First-principles data

1. Cr₂Ni₃Pt₃ (Fmmm, orthorhombic): PBEsol+DMFT largest screened d-shell local moment in the paramagnetic phase 3.345 μB, largest equal-time local magnetic moment of any d shell 3.635 μB
2. ScZn₃GaSe₆ (R3m, rhombohedral): PET-OMAD-S+D3(BJ) (machine-learned potential) formation energy per atom -0.78 eV/atom
3. MnSe₂ (manganese diselenide) (P6₃/mmc, hexagonal): LDA (remark: not the ground state) magnetic moment 0.76 μB/atom; vs lab value: MnSe2 (P-3m1): saturation moment per atom 1.3 μB (monolayer, film, approximate, MBE-grown on GaSe-seeded GaAs)
4. LaLuS2 (R-3m): GGA-PBEsol (remark: without LO-TO splitting) ω_max(Γ) 299 1/cm
5. Ba₂NiLi (R3m, rhombohedral): GGA-PBEsol theoretical electronic band gap 0.00 eV
6. Tl₂H₂I₃Br (Fmm2, orthorhombic), (001) biaxial strain, ε_∥ = +1%, ε_⊥ = 0: SCAN+rVV10 strain energy E_s 0.612 meV/atom, mean in-plane normal stress in the tension-positive convention 0.397 GPa
7. hcp gold: HSE06 (remark: doubtful) Fermi-surface average of v_F 14.27 10⁵ m/s
8. Li₂CuGaF₆ (C2/m, monoclinic): PBEsol+D3(BJ) (remark: without LO-TO splitting) ω_max(Γ) 581 1/cm
9. PdIn2F6 (Fm-3m): LDA hole eff. mass (directional harmonic avg.) 1.457 mₑ, modulus of rigidity (Hill average) 5.78 GPa, aggregate Young's modulus Y (VRH) 16.35 GPa, stiffness matrix element C11 41.18 GPa, stiffness matrix element C12 26.40 GPa
10. MoRu5 (P-62m): HSE06 theoretical electronic band gap 0.00 eV
11. CaMgScIn (F-43m, cubic): r²SCAN (remark: without LO-TO splitting) ω_max(Γ) 231 1/cm
12. ScZnGa₂ (R-3m, rhombohedral): r²SCAN theoretical density 5.870 g/cm^3, mean nearest-neighbour distance 2.600 Å, a-axis length 4.107 Å, c 14.52 Å, average distance from the Zn site to its 6 nearest neighbors 2.520 Å
13. SnSi₅C₆ (P3m1, trigonal): PET-OMat-S (machine-learned potential) mean atomic volume 11.4 A^3/atom
14. Zr₃AuZn₂ (P4mm, tetragonal): GGA-PBEsol formation energy per atom -0.31 eV/atom
15. InGaPAs (P3m1, trigonal), +0.8% biaxial strain parallel to (10-10): r²SCAN strain energy E_s 1.394 meV/atom, mean in-plane normal stress in the tension-positive convention 1.140 GPa
16. Na₂TlPSe₄ (I-42m, tetragonal): HSE12s (remark: doubtful: the cell is unstable against strain in DFT) stiffness matrix element C11 42.48 GPa, stiffness matrix element C12 15.14 GPa, stiffness matrix element C13 14.22 GPa, stiffness matrix element C33 26.37 GPa, stiffness matrix element C44 6.43 GPa